DFT results

Formula	Space group	Case	Method	Electron affinity [eV]	experiment
PtSe6SnTi	No. 8	ultrathin sheet, 3 layers	DFT (PBE)	4.89	-
CGeSiSn(11-20) slab	No. 156	3.7 Å film	AM05	3.91	-
ordered In0.5Ga0.5Sb(11-20) slab	No. 156	9.1 Å film	PBEsol+D3(BJ)	3.90	-
Cd4ZnTe5	R3m	(11-20) surface, 9.1 Å film	DFT (PBEsol)	3.80	-
wurtzite-derived GeMgN2(100) slab	-	13.8 Å film	r2SCAN+D3(BJ)-ATM	3.17	-
BInP2(11-20) slab	No. 160	7.4 Å film	revPBE	4.28	-
N2OSi2(110) slab	No. 36	9.4 Å film	r2SCAN+rVV10	2.70	-
hexagonal CdSe(11-20) slab	-	6.4 Å film	DFT (PBE)	4.06	CdSe (P63mc): electron affinity = 4.95 eV (approximate value)
AsMgNa(001) slab	No. 129	21.6 Å film	HSE03	1.77	-
ZnPS3	C2/m	sheet, 1 layer	rev-vdW-DF2	4.08	-
ordered Hg0.5Cd0.5Se0.5Te0.5(11-20) slab	No. 160	4.6 Å film	DFT (PBE)	3.82	-
ordered Hf0.5Ti0.5O2(100) slab	No. 119	3.9 Å film	DFT-LDA	3.62	-